When the reaction [C4H10O3Si]H* + Ru(EtCp)2 → [C4H10O3Si]Ru(EtCp)* + EtCpH (Ru(EtCp)2 = bis(ethylcyclopentadienyl)ruthenium) at a full inhibitor layer of butyltrihydroxysilane (bound by Si(nBu)(OH)3 → SiC4H11O3* + H*; 2.8 per nm²), less one molecule per cell, on methylated a-SiO₂ representing SiOCH, with surface densities of 2.8 nm⁻² for Si-CH₃ and 1.4 nm⁻² for OH (1.45 nm² surface unit cell, gas-phase pressure of 10 Pa) is calculated with transition-state theory on HSE06-D3(BJ)//r²SCAN+rVV10 (remark: not checked against measurements; an unconfirmed saddle; one patch of a glass that a learned potential made; the separated products may be too high; the slab may have a lower form; with estimated vibrations), the log10(net TOF / s⁻¹) at 150 °C, without competing reactions is -16.4, the log10(net TOF / s⁻¹) at 250 °C, without competing reactions is -12.7 and the log10(net TOF / s⁻¹) at 350 °C, without competing reactions is -10.7.